BaCa4Cu2N4 (P4/ncc) by the study of doping limits (r2SCAN, against HSE06's band edges) => n-type doping limit below the conduction-band bottom -0.64 eV, p-type doping limit above the valence-band top 0.08 eV
Cd2B2O5 (P-1) by the study of doping limits (r2SCAN, against HSE06's band edges) => n-type doping limit below the conduction-band bottom 0.31 eV
In3GaN4 (Pmn21) by the study of doping limits (r2SCAN+rVV10, against HSE06's band edges) => n-type doping limit below the conduction-band bottom -2.40 eV, p-type doping limit above the valence-band top 0.09 eV
RaSrTa2O7 (Immm) by the study of doping limits (r2SCAN, against HSE06's band edges) => n-type doping limit below the conduction-band bottom -1.10 eV